First-principles data

Task: estimate the r²SCAN result for Cu_Si at the C-core 90° Shockley partial in the basal plane of SiC (P6₃mc, No. 186) (4H polytype, Burgers vector 1/3⟨1-100⟩, line along ⟨11-20⟩, glide plane (0001), core structure: glide set, with the single-period reconstruction, one defect per 12.3 Å of line) (remark: not checked against measurements).
Answer: core-site defect level (0/-1) above bulk Ev 1.31 eV, core-site defect level (-1/-2) above bulk Ev 1.78 eV, +1/0 charge-state transition energy in the bulk crystal, away from the dislocation, referenced to the bulk valence band edge 0.02 eV, 0/-1 charge-state transition energy in the bulk crystal, away from the dislocation, referenced to the bulk valence band edge 0.97 eV, -1/-2 charge-state transition energy in the bulk crystal, away from the dislocation, referenced to the bulk valence band edge 1.63 eV and -2/-3 charge-state transition energy in the bulk crystal, away from the dislocation, referenced to the bulk valence band edge 2.35 eV

Q: What does GGA-PBEsol give for a 2-atom Ag cluster on bare RuAl(110) (unreacted with the surface) (remark: the same calculation in r2SCAN+rVV10 missed its lab check)?
A: The heaped or upright minus flat-lying energy difference is 1.82 eV.

Q: What does HSE06 on r²SCAN+rVV10 geometries give for non-polar orthorhombic (Pbcn) Hf0.5Zr0.5O2 with Sc on 3.12% of the cation sites and F on 1.56% of the anion sites (stress-free, one quasi-random Zr16Hf15ScO63F cell) (remark: not checked against measurements)?
A: The calculated energy gap (counting any defect levels) is 6.24 eV.

Task: estimate the HSE06 on r²SCAN+rVV10 geometries result for an In₂SSe bilayer of GaSe-type layers in AbbA BaaB stacking, the lower layer Se-In-In-S and the upper S-In-In-Se from the bottom (atomic planes listed from the bottom, A/B/C for anions and a/b/c for cations) (remark: not checked against measurements).
Answer: vacuum-aligned VBM (upper-side vacuum as zero, at 0.11 of the Γ-to-K path) -6.346 eV, layer 1 contribution to the VBM (layers counted from the bottom) 50 %, layer 2 contribution to the VBM (layers counted from the bottom) 50 %, conduction band minimum at Γ relative to the top vacuum level -4.225 eV, proportion of the conduction-band-edge state localised in layer 1 from the bottom 50 % and proportion of the conduction-band-edge state localised in layer 2 from the bottom 50 %